Simulation summary

ordered Mg0.8Zn0.2Se [R3m]; PBEsol; electron effective mass: 0.16 electron masses
ordered CdS0.5Se0.25Te0.25 [I-42m]; vdW-DF3-opt2; electron effective mass: 0.06 electron masses
Cu3YAl2O6 [C2/m]; WC; electron effective mass: 0.65 electron masses
CaCdZn2Te4 [R3m]; r²SCAN+D3(BJ)-ATM; electron effective mass: 0.13 electron masses
ScSbSe3 [P21/m]; PBEsol; electron effective mass: 0.60 electron masses
FrLiHgS2 [I-4m2]; r2SCAN; electron effective mass: 0.21 electron masses
AgAuI2 [C2/m]; PBEsol (remark: doubtful); electron effective mass: 0.38 electron masses
KLi2PS4 [I-42m]; PBEsol; electron effective mass: 0.58 electron masses
AlGaS3 [Cc]; r²SCAN+D3(BJ)-ATM; electron effective mass: 0.35 electron masses
NaAlP2SeS5 [P1]; rVV10; electron effective mass: 0.41 electron masses
MgHfF6 [Fm-3m]; PBEsol; electron effective mass: 0.61 electron masses
ordered CsMg0.5Zn0.5AgSe2 [C222]; r2SCAN; electron effective mass: 0.30 electron masses